When an AgMg(110)/wurtzite-type BeO(10−10) stack is calculated with r²SCAN+rVV10 with HSE06 band edges, the n-type SBH is 4.49 eV.
We ran r²SCAN+rVV10 on P63/mmc Ti3SiC2(0001) with a Pm-3m ScPt(111) overlayer and found that its work of separation is 3.58 J/m2, its minimum distance across the interface d_min is 2.34 Å and its contact potential difference (CPD) is -0.646 eV.